Q: What does HSE06 give for substitutional C on the O site plus added F near the a-SiO2/a-InGaZnO4 heterointerface (interface model 2) (4.0 Å into the amorphous InGaZnO4 from interface 1) (remark: one site in one model; shallow levels aren't counted; includes a wider rearrangement of the stack)?
A: The most stable defect charge state with the Fermi energy at the amorphous InGaZnO4 valence-band edge is 3 e and the q(E_F = E_CBM), a-InGaZnO4 is 1 e.

Q: What does TASK give for an O vacancy with added N near the interface of amorphous Al2O3 on amorphous InGaZnO4 (0.4 Å into the amorphous Al2O3 from interface 2) (remark: one site in one model; shallow levels aren't counted; includes a wider rearrangement of the stack)?
A: The most stable defect charge state with the Fermi energy at the amorphous InGaZnO4 valence-band edge is 4 e and the q(E_F = E_CBM), a-InGaZnO4 is -1 e.